crystal; space group; case; method; remark; result; observed
CaSnO3; Pnma; neutral O vacancy; r2SCAN with the RPA's correction; -; RPA-corrected E_f(V_O) 5.15 eV; -
CaSnGeO5; P-1; -; hybrid DFT (HSE06); -; formation energy per atom -2.15 eV atom⁻¹; -
D019 Fe3Sn; P63/mmc; -; DFT (r2SCAN); -; "maximum on-site magnetic moment 2.78 Bohr magnetons; μ0M 1.65 T; absolute spin polarisation at the Fermi level 31 %; E(lowest non-FM order) − E(FM) 49 meV per magnetic atom"; ordered moment 2.27 μB (D0_19, for Fe, 77 K), saturation magnetisation 1.48 T (300 K)
Al2Si2O7; C2/c; F_{i} center; the study of a defect (r2SCAN, against HSE06's band edges); -; "mid-gap defect formation energy in the most favourable chemical-potential limit 1.61 eV; interstitial E_f at EF = Eg/2 (elemental chemical potential) -1.54 eV"; -
PdSbTe; P213; -; DFT (r2SCAN); -; "rigidity modulus 36 GPa; elastic modulus 95 GPa"; -
tetragonal LaNbO4(112); -; -; DFT (r2SCAN); -; surface energy γ 1.01 J m⁻²; -
Hf2Mn12P7; P-6; -; DFT (r2SCAN); the magnetic order is undecided; "maximum on-site magnetic moment 3.49 Bohr magnetons; μ0M 0.00 T; absolute spin polarisation at the Fermi level 0.00 %; E(lowest non-FM order) − E(FM) -36 meV per magnetic atom"; -
LiTl3O2(001); C2/m; against: GaAs; r2SCAN+rVV10; the crystal distorts in a learned potential; "semilocal ionisation potential IP = E_vac − EV 4.50 eV; CBM depth below vacuum (semi-local functional) 3.32 eV"; -